Calculated properties

Task: estimate the r²SCAN+rVV10 result for monoclinic C7H4ClFO (P21/c, monoclinic).
Answer: electron effective mass m* 8.10 m₀

Q: What does r²SCAN+rVV10 give for cubic Cs2CdSnBr6 (Fm-3m, cubic)?
A: The electron effective mass m* is 0.26 m₀.